compound & space group & system & theory & result \\
\hline
MgZn5O6 & P31m & - & r2SCAN & volume 11.8 Å³/atom \\
Mo$_{2}$GaB$_{2}$ & I$\bar{4}$m2 & - & r2SCAN & density 8.50 g/cm³; energy above competing phases 41 meV/atom; cohesive energy 5.68 eV/atom; states at Fermi level 0.25 per eV per atom \\
Ba$_{5}$Bi$_{2}$O$_{9}$Cl$_{2}$ & P6$_{3}$/mmc & - & r2SCAN & volume 22.5 Å³/atom \\
Zr3CoSi3 & C2/m & - & r2SCAN & shear modulus 103 GPa; Young's modulus 253 GPa \\
La$_{7}$Sc$_{8}$ThO$_{24}$ & Pm & (10$\bar{2}$) slab & r2SCAN & surface energy 1.24 J/m2 \\
CoNiBeSi & P2$_{1}$ & - & r2SCAN & density 6.44 g/cm³; energy above competing phases 98 meV/atom; cohesive energy 4.87 eV/atom; states at Fermi level 0.31 per eV per atom \\
Mg$_{2}$RhSb & F$\bar{4}$3m & - & r2SCAN & net moment 0.00 μB/atom \\
Ti$_{3}$BN & Pnma & (201) slab & r2SCAN & surface energy 2.79 J/m2 \\